First-principles data

With harmonic transition-state theory on rev-vdW-DF2, we obtain for the 2,3-dimethylbutadiene (dmbd) ligand-loss step Ru(dmbd)(CO)$_{3}$* → Ru(CO)$_{3}$* + dmbd* on Ru(0001) precovered with 7.5 NH per nm² (1.59 nm² cell, dmbd: 2,3-dimethylbutadiene) (remark: this method missed its lab check on clean surfaces' barriers; the layer has a lower arrangement that the search missed; a lower path may have been missed; only an estimate, as no saddle converged; may be too fast, as any rise to the separated fragments isn't counted) a log10 of the reaction probability per collision from the gas (300 °C, if the layer doesn't block it) of 0.0.